Calculated properties

Formula & System & Theory & Remark & Result \\
\hline
a-InZnO (In:Zn = 2:1) & O atom (bonded to 2 In and 2 Zn; 3.16 Å from the defect) at interstitial H (charge -1; as H on metal; nearest metals Zn at 1.7 Å, In at 1.9 Å, Zn at 2.8 Å, Zn at 3.0 Å and Zn at 3.4 Å) & r2SCAN meta-GGA & such values missed their lab check; a learned potential made the glass; usually not the lowest form at this charge; includes a lasting rearrangement of the glass & NQCC C_Q for ¹⁷O -1.95 MHz; electric-field-gradient (EFG) asymmetry η 0.53 \\
amorphous InGaZnO4 (cooled at 270 K/ps) & O atom (bonded to 1 In, 1 Ga and 1 Zn; 3.78 Å from the defect) at an O vacancy (charge +2; the missing O was bonded to 1 In and 2 Ga; nearest metals Ga at 2.0 Å, In at 2.1 Å, In at 2.8 Å, Ga at 3.0 Å and Ga at 3.1 Å) & r2SCAN meta-GGA & such values missed their lab check; a learned potential made the glass & NQCC C_Q for ¹⁷O 5.83 MHz; electric-field-gradient (EFG) asymmetry η 0.34 \\
amorphous mixed oxide of indium, gallium and zinc in the atomic proportions 5:1:6 & O atom (bonded to 1 In, 1 Ga and 2 Zn; 2.57 Å from the defect) at an O vacancy with one H 2.7 Å away (charge -1; as H on metal; the missing O was bonded to 2 In and 2 Zn; the metals nearest to the vacant site are In at 1.7 Å, Zn at 1.9 Å, In at 2.0 Å, Zn at 2.7 Å and Ga at 3.6 Å) & LAK on r2SCAN geometries & such values missed their lab check; a learned potential made the glass; it may ionize in a larger cell; metals trap two of the electrons, and in HSE06 such forms are almost never as stable as charge +1 & NQCC C_Q for ¹⁷O -3.63 MHz \\
a-InGaO (In:Ga = 3:1) & O atom (bonded to 3 In and 1 Ga at 1.97 to 2.32 Å), melt-quench model no. 6, without defects & r2SCAN meta-GGA & such values missed their lab check; a learned potential made the glass & NQCC C_Q for ¹⁷O 2.39 MHz; electric-field-gradient (EFG) asymmetry η 0.55 \\
amorphous mixed oxide of indium, gallium and zinc in the atomic proportions 1:4:1 & O atom (bonded to 3 Ga; 3.73 Å from the defect) at an O vacancy holding one H (charge -1; as H on metal; the missing O was bonded to 1 In, 1 Ga and 1 Zn; nearest metals Zn at 2.2 Å, Ga at 2.2 Å, In at 2.5 Å, Ga at 2.8 Å and Zn at 3.1 Å) & HSE06 on r2SCAN geometries & such values missed their lab check; a learned potential made the glass; it may ionize in a larger cell; metals trap two of the electrons, and in HSE06 such forms are almost never as stable as charge +1 & NQCC C_Q for ¹⁷O 4.41 MHz \\
amorphous mixed oxide of indium, gallium and zinc in the atomic proportions 2:1:3 & O atom (bonded to 1 In and 3 Zn; 3.04 Å from the defect) at interstitial H (charge +1; as a hydroxyl; nearest metals In at 2.7 Å, In at 2.8 Å, Zn at 2.8 Å, Zn at 2.8 Å and Ga at 3.1 Å) & HSE06 on r2SCAN geometries & such values missed their lab check; a learned potential made the glass; includes a lasting rearrangement of the glass & NQCC C_Q for ¹⁷O 3.33 MHz \\
a-InGaO (In:Ga = 1:2) & O atom (bonded to 1 In and 3 Ga; 3.65 Å from the defect) at interstitial H (charge -1; as H on metal; nearest metals Ga at 1.5 Å, Ga at 1.9 Å, Ga at 2.8 Å, In at 3.0 Å and Ga at 3.1 Å) & LAK on r2SCAN geometries & such values missed their lab check; a learned potential made the glass; usually not the lowest form at this charge & NQCC C_Q for ¹⁷O -2.36 MHz \\
amorphous mixed oxide of indium, gallium and zinc in the atomic proportions 2:3:1 & O atom (bonded to 2 Ga and 1 Zn; 3.35 Å from the defect) at interstitial H (charge -1; as H on metal; nearest metals Zn at 1.7 Å, Ga at 2.0 Å, In at 2.2 Å, In at 2.3 Å and Zn at 2.9 Å) & LAK on r2SCAN geometries & such values missed their lab check; a learned potential made the glass; usually not the lowest form at this charge & NQCC C_Q for ¹⁷O 4.30 MHz \\